First-principles data

With HSE06, we obtain for Cu substituting for Ag in chalcopyrite AgInS2 (I-42d) (1 in 8) (remark: doubtful: it includes the strain energy of another functional's geometry) a substitution energy of -0.15 eV.

With r2SCAN+rVV10, we obtain for Sn substituting for Bi in Ca2BiSbO6 (R3, no. 146) (substitution level 1/4) (remark: doubtful: it includes the strain energy of another functional's geometry) a substitution energy of 0.09 eV.

With HSE06+D3(BJ), we obtain for In substituting for Ge (next to 6 Se) in Sn2Ge2SSe7 (P1, no. 1) (substitution level 1/4) a substitution energy of -0.18 eV.

Calculations on As substituting for Te (site 6 of 7) in Mo3VSeTe7 (P3m1, no. 156) (substitution level 1/21) with LDA (remark: doubtful: it includes the strain energy of another functional's geometry) yield a substitution energy of 0.59 eV.

With PBEsol, we obtain for Rh substituting for Co in D019 MoCo3 (substitution level 1/18) a substitution energy of -0.01 eV.

With SevenNet-l3i5 (machine-learned potential), we obtain for Ge substituting for N in MgCN2 (R-3m, no. 166) (substitution level 1/32) a substitution energy of 4.64 eV.

With LDA, we obtain for P substituting for N (site 2 of 3) in In2Ga3N5 (I-4m2, no. 119) (substitution level 1/25) (remark: doubtful: it includes the strain energy of another functional's geometry) a substitution energy of 2.07 eV.

Calculations on Ru substituting for Al in chalcopyrite CuAlSe2 (substitution level 1/10) with r2SCAN+D3(BJ)-ATM (remark: doubtful: it includes the strain energy of another functional's geometry) yield a substitution energy of 3.35 eV.